Computed values

crystal  space group  case  theory  remark  result
SiC  P6_3/mmc  -  DFT-r2SCAN  -  DOS near EF (about ±0.2 eV) 0.073 states/eV per atom; total-energy difference E − E_R3m 860.5 meV/atom
ordered Al0.75In0.25  Pm-3m  -  DFT-r2SCAN  -  mean atomic volume 18.4 Å³/atom
ordered Cd0.5Zn0.5O  P3m1  -1.5% (0001) biaxial strain  PET-OMAD-S (machine-learned potential)  -  mean atomic volume 13.6 Å³/atom
ordered Mg0.5Cd0.5Se  R3m  -0.5% (10-10) biaxial strain  RPBE  -  mean atomic volume 29.3 Å³/atom
InAlAsSb  P3m1  +1.5% biaxial strain in the (10-10) plane, other dimensions held  DFT-PBEsol  -  frequency of the lowest Γ-point optical mode (negative values denote imaginary frequencies) 44.26 cm^-1
Sn2Si4C5Ge  Pm  +1% uniaxial strain along [100]  PET-OMat-S (machine-learned potential)  -  mean atomic volume 13.9 Å³/atom
Cd2MgPAs  P3m1  -  SCAN  -  mean atomic volume 21.2 Å³/atom
Au3RbSe2  P-3m1  +2.4% (0001) biaxial strain  revPBE  -  harmonic average of the effective mass of holes over crystal directions 0.677 m_0; strain energy per atom 2.280 meV/atom; mean biaxial stress (tension positive) 0.435 GPa
Mn2AuNiSb2  P-62m  -  DFT-PBEsol  -  DOS near EF (about ±0.4 eV) 0.671 states/eV per atom; spin polarisation in the vicinity of the Fermi level -24.14 %; largest local magnetic moment (spin contribution) 3.799 Bohr magnetons
BiSbSe2Te  R3m  -  PET-OMat-S+D3(BJ) (machine-learned potential)  -  E_form -0.25 eV/atom
AlSiGeTaO8  I-4m2  +0.5% biaxial strain in the (001) plane  DFT-r2SCAN  -  CBM effective mass 1.11 m_0
Hg4Sb  R-3m  at 4.5 GPa  DFT-PBEsol  -  DOS near EF (about ±0.2 eV) 0.358 states/eV per atom
ScNiSb  F-43m  on the lattice of HoNiSb  DFT-r2SCAN  -  magnetic moment per atom 0.00 μB per atom
Ga3In5P3Sb5  Pm  +2.4% biaxial strain in (100), no Poisson relaxation  DFT-PBEsol  -  theoretical band gap 0.00 eV
GeP  -  sheet, in-plane εxx = εyy = +1.5%  WC  -  E_vac − E_VBM 5.67 eV
PtLi2F6  P4_2/mnm  +2% (001) biaxial strain  DFT-PBEsol  doubtful  CBM effective mass 2.34 m_0